First-principles data

Calculations on LaSc4Al5 in P4/mmm with r2SCAN yield an abs. cross section per particle volume (small sphere in water, 400–700 nm) of 14 μm²/μm³ and an abs. cross section per particle volume (small sphere in water, 700–1350 nm) of 3.8 μm²/μm³. With r2SCAN, we obtain for LaPd2Sn2 in I4/mmm a 5d orbital population per La atom (occupied states) of 2.0, a mean energy of the filled lanthanum 5d states measured from the Fermi level of -1.97 eV, a 4f orbital population per La atom (occupied states) of 0.1, a mean energy of the filled lanthanum 4f states measured from the Fermi level of -1.74 eV, a 4d orbital population per Pd atom (occupied states) of 9.3 and a mean energy of the filled palladium 4d states measured from the Fermi level of -3.13 eV. With r2SCAN, we obtain for Ta2MnPt9 intermetallic in P4/mmm, no. 123 a 5d orbital population per Ta atom (occupied states) of 3.8, a mean energy of the filled tantalum 5d states measured from the Fermi level of -4.62 eV, a 3d orbital population per Mn atom (occupied states) of 5.4, a mean energy of the filled manganese 3d states measured from the Fermi level of -3.38 eV, a 5d orbital population per Pt atom (occupied states) of 9.0 and a mean energy of the filled platinum 5d states measured from the Fermi level of -4.24 eV. With HSE06, we obtain for FeC6O4Cl2·3H2O in C2/c a calculated minimum direct energy gap of 1.26 eV.